Computed values

[Zr(H3SiO4)(OH)2(H2O)3]+ in aqueous media, octahedral, singlet, ligand bound by 1 O, protonated at O ×3; ligand, in any protonation state: silicate
functional: ωB97M-V/SMD//B3LYP-D4 with 12 explicit outer waters
total IAO charge on the outer water molecules: 0.49 e

[GeOCl(OH)]²⁻ in aqueous solution, trigonal pyramidal, singlet
functional: ωB97M-V/SMD//B3LYP-D4 with 12 explicit outer waters
total IAO charge on the outer water molecules: -0.66 e

[Ru(C2O4)2(OH)(H2O)]²⁻ in aqueous solution, octahedral, doublet, ligand bound by 4 carboxyl O; ligand, in any protonation state: oxalate
functional: ωB97M-V/SMD//B3LYP-D4 with 12 explicit outer waters
total IAO charge on the outer water molecules: -0.38 e

[Sn(NH3)(OH)(H2O)2]+ in aqueous media, seesaw, singlet
functional: ωB97M-V/SMD//B3LYP-D4 with 12 explicit outer waters
total IAO charge on the outer water molecules: 0.08 e

[Fe(C2O4)2(H2O)2]²⁻ in aqueous solution, octahedral, quintet, ligand bound by 4 carboxyl O; ligand, in any protonation state: oxalate
functional: ωB97M-V/SMD//B3LYP-D4 with 12 explicit outer waters
total IAO charge on the outer water molecules: -0.37 e

[Ge(C2H4O2)(OH)4]²⁻ in aqueous solution, octahedral, singlet, ligand bound by 2 alcohol O; ligand, in any protonation state: ethylene glycol
functional: ωB97M-V/SMD//B3LYP-D4 with 12 explicit outer waters
total IAO charge on the outer water molecules: -0.83 e

aqueous [Cd(C6H4O2)2(H2O)2]²⁻, octahedral, singlet, ligand bound by 4 phenolic O; ligand, in any protonation state: catecholate
functional: ωB97M-V/SMD//B3LYP-D4 with 12 explicit outer waters
total IAO charge on the outer water molecules: -0.65 e

aqueous [Mg(C2H7O7P2)(H2O)4]⁺, octahedral, singlet, ligand bound by 2 phosphoryl O, protonated at alcohol O and phosphoryl O ×3; ligand, in any protonation state: 1-hydroxyethane-1,1-diphosphonate
functional: ωB97M-V/SMD//B3LYP-D4 with 12 explicit outer waters
total IAO charge on the outer water molecules: 0.42 e

aqueous [Cu(C6H8N3O2)(H2O)] complex, trigonal planar, singlet, ligand bound by 1 amine N and 1 ring N, protonated at ring N; ligand, in any protonation state: L-histidinate
functional: ωB97M-V/SMD//B3LYP-D4 with 12 explicit outer waters
total IAO charge on the outer water molecules: -0.08 e